Calculated properties

Compound	Symmetry	Case	Functional	Remark	Result
α-alumina	-	Mo_Al, charge state 0, total spin 3/2, approximate point group C3	PBEsol on HSE06 geometries	-	net spin on all the Al atoms 0.08 electrons; net spin on all the Mo atoms 2.27 electrons; net spin on all the O atoms 0.65 electrons
(100) facet of LiF	-	ligand transfer F* + In(CH3)3 → CH3* + InF(CH3)2, which hands CH3 to a top Li atom (originally bonded to 5 F), surface area of 1.18 nm² per cell	ωB97M-V//r2SCAN+rVV10	r2SCAN+rVV10 missed its lab check on barriers; a higher saddle may lie on the way; no saddle was found; the ligand ends on another atom	overall barrier (largest rise from any state to a later one, desorption included) 3.05 eV
amorphous In-Ga oxide (In:Ga = 2:1)	-	O atom (bonded to 3 In and 1 Ga; 3.35 Å from the defect) at interstitial H (charge -1; as a hydroxyl; nearest metals In at 2.1 Å, In at 2.4 Å, In at 2.4 Å, In at 2.7 Å and In at 2.8 Å)	HSE06 on r2SCAN geometries	such values missed their lab check; a learned potential made the glass; the structure isn't a minimum in HSE06; it may ionize in a larger cell; metals trap two of the electrons, and in HSE06 such forms are almost never as stable as charge +1	quadrupole coupling C_Q of ¹⁷O -1.91 MHz
AlI3* on Al-terminated Ni2Al3(10-11)	-	-	detailed balance with unit sticking on r2SCAN+rVV10//rev-vdW-DF2	the same calculation in rev-vdW-DF2 missed its lab check on binding energies; some starts fell apart, so it may be short-lived	log10 of the desorption rate constant in s⁻¹ (200 °C) -14.2; log10 of the desorption rate constant in s⁻¹ (300 °C) -8.8; log10 of the desorption rate constant in s⁻¹ (400 °C) -5.0
(Y, Mo) co-doped rutile TiO2 with 2 Y and 1 Mo on Ti sites in 16 formula units	-	relaxed to zero stress, lowest-energy configuration sampled, SG P1	r2SCAN+rVV10	not checked against measurements; the rutile cell is partly reconstructed; the rutile cell can't hold a distortion that may lower it	effective coordination number of Y 6; largest displacement of Y from its ideal site 0.32 Å; mean bond length of Mo 1.878 Å; shortest bond of Mo 1.799 Å; effective coordination number of Mo 5.3; largest displacement of Mo from its ideal site 0.16 Å
cadmium-doped c-BN (F-43m) (Cd on 3.12% of B sites, 2.7×10²¹ Cd atoms per cm³)	-	periodic dopants in charge state q = 0, undoped lattice parameters from r2SCAN	DFT (r2SCAN)	not checked against measurements	mean linear lattice strain if the cell were freed 1.394 %; linear lattice strain per dopant density 5.25 Å³; computed change in the band gap from the dopants' lattice strain alone -0.055 eV
ZrSi2	Cmcm	Sc migration by the vacancy mechanism, on Zr's site, paired with a vacancy of Zr, axes c < a < b	DFT (r2SCAN)	this method missed its lab check	activation energy of diffusion at a fixed vacancy concentration 5.07 eV
V_O in amorphous In-Nb-O (In:Nb = 5:1 at. ratio)	-	site-averaged value	DD-PBE0	a learned potential made the glass; not checked against measurements	lowest single-hop barrier (charge +2, the vacancy moves) 0.55 eV
monoclinic ZrO2	P21/c	Sc on Zr's site next to a vacancy of O, charge 0, spin 1/2, on the O site with 3 Zr at a mean 2.09 Å, about C1 symmetry, nucleus: Zr with 6 O at 2.04 to 2.26 Å, 3.45 Å from the atom with the most spin	r2SCAN on HSE06 geometries	hardly checked against measurements for such a metal; the orbital term is left out, and may be large; the isotropic part lacks core polarization; in a test radical the isotropic part was over 25% off the all-electron value	axial ⁹¹Zr hyperfine coupling b (A∥ = a + 2b) -10.9 MHz
the aqueous cleavage of the Si-N bond of Si(OH)3-N(SiH3)2 (a cluster model of silicon nitride) by H2O2 (keeping its O-O bond)	-	3 further explicit waters, etchant at 1 mol/L, associative path	ωB97M-V/SMD//B3LYP-D4	this method missed its lab check	electronic energy of the reactant complex relative to the separated reactants -47.1 kJ/mol; electronic energy of the first transition state relative to the separated reactants (Si-O forms and H transfer) 13.1 kJ/mol; electronic energy of the first intermediate relative to the separated reactants (adduct) 12.8 kJ/mol; electronic energy of the second transition state relative to the separated reactants (H transfer) 33.1 kJ/mol; electronic energy of the second intermediate relative to the separated reactants (adduct) -22.5 kJ/mol; electronic energy of the third transition state relative to the separated reactants (Si-N breaks) -14.0 kJ/mol
Si₂Ge≡Ge• centre near the SiO2/relaxed Si0.25Ge0.75(001) interface	-	0.9 Å into the Si0.25Ge0.75 from interface 1, total charge 0, reaction: Ge• + HF → Ge-F + H	HISS + transition-state theory with a kT/h prefactor	one path at one site in one model; the released atom ends up bonded, not free; an end point may not be fully relaxed; the products have a lower arrangement; not checked against measurements	log10 of the zero-point-corrected reverse rate per second (at 125 °C) 0.8; log10 of the zero-point-corrected reverse rate per second (at 400 °C) 6.0
Ge(111):Br with one Br per top Ge	-	etch step (*Ge)2GeBr2 + H2O(g) → (*Ge)GeBr2(OH) + *GeH (H2O breaking the Ge-Ge back bond; once the site has reacted with 1 Br2), surface area of 1.25 nm² per cell	r2SCAN+rVV10	an adsorbed atom starts beneath the surface; includes the strain of a crowded layer; other bonds change too	zero-point correction to the reaction energy (from the separated reactants to the product) -0.02 eV
layered hexagonal (held flat) AlN with Ca on 16.7% of the cation sites and Hf on 16.7% of the cation sites	-	clamped to the wurtzite phase's (0001) plane at -2% biaxial strain, one quasi-random Al32Ca8Hf8N48 cell	DFT-PBEsol	not checked against measurements	lattice constant a 3.237 Å; lattice constant c 4.735 Å
In-Zn-O in the amorphous phase (In:Zn at. ratio 1:1)	-	Zn atom (bonded to 4 O; 3.50 Å from the defect) at interstitial H (charge -1; as H on metal; nearest metals In at 1.8 Å, Zn at 2.6 Å, In at 3.1 Å, Zn at 3.1 Å and Zn at 3.1 Å)	DFT (r2SCAN)	not checked against measurements; a learned potential made the glass; usually not the lowest form at this charge; without the cell's charged background, about 0.2 eV higher per unit of positive charge; with the core hole its sign may differ	initial-state Zn 1s binding-energy shift (relative to its element's mean in the defect-free film) 0.28 eV; initial-state Zn 1s binding-energy shift (relative to the same atom without the defect) -0.05 eV
monoclinic (P21/c) Hf0.5Zr0.5O2 with C on 1.56% of the anion sites and compensating vacancies on 1.56% of the O sites	-	stress-free, one quasi-random Hf16Zr16CO62 cell	DFT (LDA)	-	mean static permittivity (at fixed strain) 18.4; lowest principal static permittivity (at fixed strain) 15.6; middle principal static permittivity (at fixed strain) 19.2; highest principal static permittivity (at fixed strain) 20.5
In-doped orthorhombic Pbcn HfO2 with 6.25% of cation sites doped and charge-compensating O vacancies on 1.56% of O sites	-	epitaxially strained to the (001) plane of the polar phase at 0% biaxial strain, in its own lowest-energy orientation, single Hf30In2O63 SQS	HSE06 on r2SCAN+rVV10 geometries	not checked against measurements	highest filled level relative to the polar Pca21 film's (aligned at the anions) -0.26 eV; lowest empty level relative to the polar Pca21 film's (aligned at the anions) -0.54 eV
β-phase Si3N4(0001) with mixed surface termination, 6.0 NH2 plus 6.0 NH per nm²	-	etch step (*N)2(*NH)SiF + HF(g) + iPrOH(g) → (*N)2SiF2···*NH2 + CH3(CH(CH3)(OH))(g) (HF adding across the Si-N back bond (to *NH), with iPrOH as the proton's relay), surface area of 1.50 nm² per cell	transition-state theory on ωB97M-V//r2SCAN+rVV10 with a CCSD(T) cluster correction	r2SCAN+rVV10 missed its lab check on barriers; the products lie above the transition state	log10 of the rate constant of crossing the barrier in s⁻¹ (from the adsorbed state, 25 °C) -10.9; log10 of the rate constant of crossing the barrier in s⁻¹ (from the adsorbed state, 250 °C) -0.9; log10 of the rate constant of crossing the barrier in s⁻¹ (from the adsorbed state, 600 °C) 4.4
an intermediate of the gas-phase ligand exchange Zr(N(CH3)2)4 + AlH3 → ZrH(N(CH3)2)3 + AlH2(N(CH3)2)	-	singlet, with both the old and the new bonds	ωB97X-D3(BJ)	-	Zr-N distance (bond that the reaction breaks) 2.25 Å; Zr-N Mayer bond order (bond that the reaction breaks) 0.48; Al-H distance (bond that the reaction breaks) 1.66 Å; Al-H Mayer bond order (bond that the reaction breaks) 0.65; Zr-H distance (bond that the reaction forms) 2.18 Å; Zr-H Mayer bond order (bond that the reaction forms) 0.31
(OH + H)/Si0.5Ge0.5(100) (Si–OH and Ge–H on each dimer, alternate sides of the row)	-	surface Si atom (bonded to 2 Si and Ge, and to O of the adsorbate; 2.8 Å below the adsorbate-free surface's top heavy atom) beside adsorbed atomic O, adsorbed at a surface density of 0.82 × 10¹⁴ per cm²	PBEsol ΔSCF on r2SCAN+rVV10 geometries	one random arrangement of the alloy; a bond of the surface opens	core-level Si 2p3/2 binding energy (from the vacuum level of the adsorbate-free surface, calibrated to one measured line) 104.53 eV; core-level Si 2p3/2 binding-energy shift (relative to the substrate's own line) 0.76 eV
Zn4SeS3	P-43m, No. 215	Br_S, ordered structure, atoms exchanged with the bulk elements	r2SCAN with HSE06 band edges	not checked against measurements	formation energy with Fermi level in mid gap 0.54 eV; most stable charge with Fermi level in mid gap 1 e
single Al atom adsorbed on Cu(111) at a biaxial strain of −1.5%	-	-	RPBE	the same calculation in r2SCAN+rVV10 missed its lab check on metal adatoms	adsorption energy from the free atom (negative if bound) -2.579 eV
elementary step CH3C* → CH2C* + H* at the Hf/N-terminated (100) surface of HfN	-	-	harmonic transition-state theory on r2SCAN+rVV10//rev-vdW-DF2	the same calculation in rev-vdW-DF2 missed its lab check on barriers	log10 of the forward rate constant in s⁻¹ (200 °C) 6.4; log10 of the forward rate constant in s⁻¹ (300 °C) 7.5; log10 of the forward rate constant in s⁻¹ (400 °C) 8.2; log10 of the backward rate constant in s⁻¹ (300 °C, per site at unit coverages) 2.6
first transition state in the aqueous cleavage of the Ti-O bond of TiF3-OSi(OH)3 (a cluster model of a silicate of Ti) by HF	-	3 further explicit waters, etchant at 1 mol/L, a path on which the metal first binds the new group; at this point: Ti-F forms and H transfer	ωB97M-V/SMD//B3LYP-D4	-	Ti-O Wiberg bond order (bond to the leaving group) 0.92; intrinsic atomic orbital charge on the central Ti 1.65 e; intrinsic atomic orbital charge on the leaving O -0.88 e; Ti-F Wiberg bond order (forming bond) 0.05
SiH(CH3)3* dissociation into SiH(CH3)2* and CH3* on Cl-precovered Mo(110) (8.0 Cl/nm²)	-	in-plane cell area 1.12 nm²	harmonic transition-state theory on RPBE//rev-vdW-DF2	the barrier may be too high, as the path starts above the reactants' lowest state; the layer rearranges into a higher form than its reference, and a lower one may exist; may be too fast, as any rise to the separated fragments isn't counted; the reactant is unbound in this method, so this means little	log10 of the forward rate constant in s⁻¹ (200 °C) -29.2; log10 of the forward rate constant in s⁻¹ (300 °C) -22.3; log10 of the forward rate constant in s⁻¹ (400 °C) -17.5